Calculated properties

## CsSc10Te12 (space group P2/m), species: Cs, start: crystal
r²SCAN results
remark: the crystal is unstable
mean energy to give off all its Cs as a solid: 0.61 eV per Cs atom